Calculated properties

At the OFR2 level, Ca1 Ge2 Rh3 in P6/mmm (-1% uniaxial strain parallel to [0001]) shows a strain-induced change in total energy of 2.050 meV per atom and a uniaxial normal stress (compression negative) of -2.486 GPa. According to MVS, Pb3 S1 Se1 Te1 in C2/m has a theoretical smallest valence-to-conduction band gap at the same k-point of 0.785 eV. Measurements on Li (phase not stated) find a band gap of 0 eV (a metal, no gap). At the HSE06 level, lithium in I4/mmm shows a theoretical band gap of 0.00 eV. According to r2SCAN+rVV10, Re1 Se4 Zr1 in Cmmm (remark: doubtful: it includes the strain energy of another functional's geometry) has an E_form of -0.63 eV atom⁻¹. According to SevenNet-l3i5 (machine-learned potential), VSn3S6Se2 in C2 has a VRH shear modulus G of 16.67 GPa, a polycrystalline Young's modulus (Hill) of 42.90 GPa, a VRH Poisson's ratio of 0.286, a longitudinal wave speed cL in a polycrystal of 3.595 km s⁻¹, a shear sound speed (polycrystalline) of 1.967 km s⁻¹ and an elastic Debye temperature θD of 225.4 K. According to r²SCAN, Fe2 N1 Ni1 Pt1 in P4/mmm (P = 10 GPa) has an atomic volume of 10.8 A^3/atom. At the HSE06 level, Ti2PtAl3 in R-3m shows an E_form of -0.73 eV atom⁻¹. According to LDA, ordered Cs0.5K2.5Sb in P3m1 has a min. optical phonon freq. at Γ (imag. as negative) of 35.67 1/cm. At the HSE06 level, Co2 Fe3 Mn6 Ni1 in Cm (Cm atomic arrangement with 33% mixed pairs) shows an average DOS within approximately ±0.4 eV of the Fermi level of 0.810 states/eV per atom. According to optPBE-vdW, Ag9 Cu1 in C2/m (P = 4 GPa) has a theoretical band gap of 0.00 eV. At the HSE06 level, LiZrIrSi in F-43m shows a theoretical band gap of 2.18 eV. At the WC level, P3 Sr1 in C2/m (P = 3 GPa) shows an atomic volume of 20.3 A^3/atom. At the r2SCAN+D3(BJ)-ATM level, O1 Y5 in R-3m shows a theoretical band gap of 0.00 eV. At the MACE-MPA-0 (machine-learned potential) level, In1 P1 S1 Te2 in Imm2 shows a min. optical phonon freq. at Γ (imag. as negative) of -231.6 1/cm. At the GGA-PBEsol level, Cd1 Pb2 Se4 Zn1 in Pm (P = 0.5 GPa) shows a theoretical band gap of 0.87 eV. According to r²SCAN, gamma-MoNi3 (+0.8% biaxial strain parallel to (001)) has an average DOS within approximately ±0.2 eV of the Fermi level of 0.767 states/eV per atom, a strain-induced change in total energy of 1.955 meV per atom and a mean biaxial stress (tension positive) of 3.392 GPa. At the PBEsol+SOC level, Fe7 Ni2 in P-3m1 (+3.6% biaxial strain parallel to (0001)) shows a magnetic moment per atom of 2.17 μB/atom. At the PET-OMat-S (machine-learned potential) level, MnFePd2Ni4 in P4/mmm (-0.5% biaxial strain in the (001) plane) shows an atomic volume of 12.4 A^3/atom. At the GGA-PBEsol level, HgInAs in C2/m shows an atomic volume of 23.2 A^3/atom. According to LDA (VWN), Au1 Pd3 in Cmmm (P = 6 GPa) has an average DOS within approximately ±0.2 eV of the Fermi level of 1.488 states/eV per atom and a mean magnitude of the group velocity on the Fermi surface of 2.775 10⁵ m/s. According to HISS, C10F8 in P21/c has a theoretical band gap of 4.26 eV. According to HSE06+D3(BJ), Mo1 Re1 S2 Te2 in Cm (+3.6% shear, axes [001] and [010]) has a theoretical band gap of 0.00 eV. At the revTPSS level, krypton in Fm-3m (P = 6 GPa) (remark: doubtful) shows a direction-averaged hole mass mh (harmonic mean) of 1.066 m₀. According to vdW-DF2, Ir2 Ni1 Pt1 in Cmcm has a theoretical band gap of 0.00 eV.